Calculated properties

amorphous Ga-Zn oxide (Ga:Zn = 1:5), Zn atom (bonded to 4 O at 1.95 to 2.07 Å), defect-free, quenched sample 6 | r²SCAN with semicore states (remark: such values missed their lab check; a learned potential made the glass) | ⁶⁷Zn quadrupole coupling C_Q (eQV_zz/h): 17.4 MHz
amorphous In-Zn oxide (In:Zn = 1:5), Zn atom (bonded to 4 O; 3.71 Å from the defect) at interstitial H (charge -1; as a hydroxyl; nearest metals Zn at 2.5 Å, Zn at 2.5 Å, Zn at 2.6 Å, Zn at 2.7 Å and In at 2.9 Å) | HSE06 on r²SCAN geometries (remark: such values missed their lab check; a learned potential made the glass; it may ionize in a larger cell; metals trap two of the electrons, and in HSE06 such forms are almost never as stable as charge +1; includes a lasting rearrangement of the glass) | ⁶⁷Zn quadrupole coupling C_Q (eQV_zz/h): 15.2 MHz
amorphous In-Ga-Zn oxide (In:Ga:Zn = 1:1:4), Zn atom (with a share of the trapped electrons; neighbours O at 2.04, 2.07 and 2.11 Å; nearest metal Zn at 2.67 Å; 1.57 Å from the defect) at an O vacancy with one H 3.4 Å away (charge -1; as H on metal; the missing O was bonded to 1 Ga and 2 Zn; the metals nearest to the vacant site are Zn at 1.6 Å, Zn at 1.7 Å, Zn at 2.1 Å, Zn at 2.2 Å and Zn at 3.3 Å) | r2SCAN meta-GGA (remark: such values missed their lab check; a learned potential made the glass; it may ionize in a larger cell; metals trap two of the electrons, and in HSE06 such forms are almost never as stable as charge +1; includes a lasting rearrangement of the glass) | ⁶⁷Zn quadrupole coupling C_Q (eQV_zz/h): -11.5 MHz | quadrupolar asymmetry: 0.81
In-Zn-O in the amorphous phase (In:Zn at. ratio 2:1), Zn atom (bonded to 5 O at 1.95 to 2.39 Å), quenched structure 5, no defects | LAK on r²SCAN geometries (remark: such values missed their lab check; a learned potential made the glass) | ⁶⁷Zn quadrupole coupling C_Q (eQV_zz/h): -35.6 MHz
amorphous Ga-Zn oxide (Ga:Zn = 1:1), Zn atom (bonded to 4 O at 1.95 to 2.13 Å), defect-free, quenched sample 6 | LAK on r²SCAN geometries (remark: such values missed their lab check; a learned potential made the glass) | ⁶⁷Zn quadrupole coupling C_Q (eQV_zz/h): 18.8 MHz
In-Zn-O in the amorphous phase (In:Zn at. ratio 1:2), Zn atom (bonded to 5 O at 2.04 to 2.35 Å), quenched structure 5, no defects | r²SCAN with semicore states (remark: such values missed their lab check; a learned potential made the glass) | ⁶⁷Zn quadrupole coupling C_Q (eQV_zz/h): -17.2 MHz
amorphous Ga-Zn oxide (Ga:Zn = 1:2), Zn atom (bonded to 5 O; 3.82 Å from the defect) at an O vacancy holding one H (charge +1; as H on metal; the missing O was bonded to 1 Ga and 3 Zn; nearest metals Ga at 1.8 Å, Zn at 2.3 Å, Zn at 2.4 Å, Zn at 2.5 Å and Zn at 3.6 Å) | HSE06 on r²SCAN geometries (remark: such values missed their lab check; a learned potential made the glass) | ⁶⁷Zn quadrupole coupling C_Q (eQV_zz/h): 17.7 MHz
low-density a-InGaZnO4 (ρ = 5.24 g/cm³), Zn atom (bonded to 4 O; 3.34 Å from the defect) at an O vacancy (charge +2; the missing O was bonded to 1 In, 1 Ga and 1 Zn; nearest metals Ga at 2.4 Å, In at 2.5 Å, Zn at 2.6 Å, Ga at 2.8 Å and Zn at 3.3 Å) | r2SCAN meta-GGA (remark: such values missed their lab check; a learned potential made the glass) | ⁶⁷Zn quadrupole coupling C_Q (eQV_zz/h): -7.3 MHz | quadrupolar asymmetry: 0.35
In-Zn-O in the amorphous phase (In:Zn at. ratio 1:3), Zn atom (bonded to 4 O; 4.00 Å from the defect) at an O vacancy (charge 0; the missing O was bonded to 2 In and 1 Zn; nearest metals In at 2.0 Å, In at 2.1 Å, Zn at 2.6 Å, Zn at 2.8 Å and Zn at 3.4 Å) | LAK on r²SCAN geometries (remark: such values missed their lab check; a learned potential made the glass; it may ionize in a larger cell) | ⁶⁷Zn quadrupole coupling C_Q (eQV_zz/h): 16.7 MHz
amorphous In-Ga-Zn oxide (In:Ga:Zn = 10:1:1), Zn atom (bonded to 5 O; to 4 O without the defect; 2.48 Å from the defect) at interstitial H (charge +1; as a hydroxyl; nearest metals Zn at 2.5 Å, In at 2.8 Å, In at 2.9 Å, In at 3.0 Å and In at 3.0 Å) | HSE06 on r²SCAN geometries (remark: such values missed their lab check; a learned potential made the glass; the structure isn't a minimum in HSE06; includes a lasting rearrangement of the glass; the sign means little, as η is near 1) | ⁶⁷Zn quadrupole coupling C_Q (eQV_zz/h): -17.5 MHz
Ga-Zn-O in the amorphous phase (Ga:Zn at. ratio 2:1), Zn atom (bonded to 4 O; 3.03 Å from the defect) at an O vacancy holding one H (charge +1; as H on metal; the missing O was bonded to 2 Ga and 1 Zn; nearest metals Ga at 1.9 Å, Zn at 2.0 Å, Ga at 2.5 Å, Ga at 2.5 Å and Zn at 3.5 Å) | HSE06 on r²SCAN geometries (remark: such values missed their lab check; a learned potential made the glass; includes a lasting rearrangement of the glass) | ⁶⁷Zn quadrupole coupling C_Q (eQV_zz/h): 10.0 MHz
amorphous In-Zn oxide (In:Zn = 5:1), Zn atom (bonded to 4 O; 3.56 Å from the defect) at an O vacancy holding one H (charge +1; as H on metal; the missing O was bonded to 4 In; nearest metals In at 2.0 Å, In at 2.4 Å, In at 2.4 Å, In at 2.9 Å and In at 3.4 Å) | LAK on r²SCAN geometries (remark: such values missed their lab check; a learned potential made the glass) | ⁶⁷Zn quadrupole coupling C_Q (eQV_zz/h): 12.0 MHz
amorphous phase of In-Ga-Zn-O with 1:3:6 cation stoichiometry, Zn atom (bonded to 2 O and 1 H; to 3 O without the defect; 1.48 Å from the defect) at an O vacancy holding one H (charge -1; as H on metal; the missing O was bonded to 1 Ga and 3 Zn; nearest metals Zn at 1.5 Å, Ga at 1.7 Å, Zn at 2.0 Å, Zn at 2.3 Å and Ga at 3.5 Å) | r2SCAN meta-GGA (remark: such values missed their lab check; a learned potential made the glass; metals trap two of the electrons, and in HSE06 such forms are almost never as stable as charge +1) | ⁶⁷Zn quadrupole coupling C_Q (eQV_zz/h): 12.9 MHz | quadrupolar asymmetry: 0.70
amorphous phase of In-Ga-Zn-O with 5:1:6 cation stoichiometry, Zn atom (bonded to 4 O at 1.90 to 2.19 Å), quenched structure 5, no defects | LAK on r²SCAN geometries (remark: such values missed their lab check; a learned potential made the glass; the sign means little, as η is near 1) | ⁶⁷Zn quadrupole coupling C_Q (eQV_zz/h): 26.5 MHz
amorphous In-Ga-Zn oxide (In:Ga:Zn = 1:3:2), Zn atom (bonded to 4 O; to 5 O without the defect; 2.53 Å from the defect) at an O vacancy (charge +2; the missing O was bonded to 1 In, 1 Ga and 2 Zn; nearest metals Ga at 2.0 Å, Zn at 2.1 Å, Zn at 2.5 Å, In at 2.7 Å and Ga at 3.5 Å) | HSE06 on r²SCAN geometries (remark: such values missed their lab check; a learned potential made the glass; includes a lasting rearrangement of the glass) | ⁶⁷Zn quadrupole coupling C_Q (eQV_zz/h): -19.4 MHz
In-Zn-O in the amorphous phase (In:Zn at. ratio 1:1), Zn atom (bonded to 4 O; 3.22 Å from the defect) at interstitial H (charge -1; as a hydroxyl; nearest metals Zn at 2.3 Å, In at 2.5 Å, Zn at 2.5 Å, Zn at 2.7 Å and In at 3.0 Å) | r2SCAN meta-GGA (remark: such values missed their lab check; a learned potential made the glass; it may ionize in a larger cell; metals trap two of the electrons, and in HSE06 such forms are almost never as stable as charge +1; includes a lasting rearrangement of the glass) | ⁶⁷Zn quadrupole coupling C_Q (eQV_zz/h): 14.0 MHz | quadrupolar asymmetry: 0.42